At the PBEsol ΔSCF on r²SCAN+rVV10 geometries level, a surface Mo atom (bonded to O and 10 Mo, and to Zn of the adsorbate; 1.2 Å below the adsorbate-free surface's top heavy atom; one of 2 alike) beside reacted ZnEt2 (split into C2H5Zn (on Mo) and C2H5 (on Mo)) on O-covered Mo(110) (0.50 ML, threefold sites, 2×1) (coverage 0.89 × 10¹⁴ cm⁻²) (remark: its lab check passed, but had no case like this; other products may be lower) shows a Mo 3d5/2 core-level binding energy relative to EF (calibrated against one experimental peak) of 227.88 eV and a Mo 3d5/2 binding energy shift relative to the substrate peak of -0.01 eV.